Simulation summary

[PBEsol on r²SCAN geometries] B-for-Mo substitution in amorphous MoN, averaged over the different sites (remark: not checked against measurements; a learned potential made the glass; only 1 site gave a value; sites were chosen for an easy hop of the host's atom): attractive interaction energy with a neighbouring Mo vacancy (negative if repulsive) = 0.72 eV
[r2SCAN meta-GGA] Na-for-Mo substitution in amorphous Mo2C, averaged over the different sites (remark: not checked against measurements; a learned potential made the glass; only 1 site gave a value; sites were chosen for an easy hop of the host's atom): attractive interaction energy with a neighbouring Mo vacancy (negative if repulsive) = 0.34 eV, barrier to jump into a neighbouring Mo vacancy = 0.16 eV, activation energy of the vacancy hop relative to that of Mo itself (difference in barriers minus vacancy binding) = -0.93 eV